Within r2SCAN+rVV10, one H2O molecule in low-density non-crystalline SiO$_{2}$ (at one cell's lowest site, centred 2.99 Å from the nearest atom of the undisturbed glass, closest contact H to O 2.39 Å, at rest) (remark: the glass is a bond-switching model) is found to have a 7th highest harmonic normal-mode frequency of the gas species with the glass network fixed of 130 cm-1, a 8th highest harmonic normal-mode frequency of the gas species with the glass network fixed of 100 cm-1 and a 9th highest harmonic normal-mode frequency of the gas species with the glass network fixed of 60 cm-1.